formula  space group  system  functional  ionization potential (IP) [eV]
Eu2H3Br  No. 164  (11-20) face, 4.0 Å thick layer  DFT-PBEsol  2.3
RbScS2  -  thin film exposing the (11-20) face, about 10 Å thick, with cesium in place of the outermost rubidium  TASK  4.0
Bi2In2Sb2Te9  No. 8  2D sheet, number of layers: 1  MS1  5.1
lithium azide (LiN3)  C2/m  (010) surface, 11.5 Å film  hybrid DFT (HSE06)  6.6